Simulation summary

[r2SCAN with spin–orbit coupling] C4H12Cl4S2Zr (Cc): spin-orbit-induced spin splitting in the valence band = 1 meV, conduction-band spin splitting Δ_c = 16 meV